Q: What does vdW-DF2 give for Zr2CB [P4mm]?
A: The V/N is 15 Å3/atom.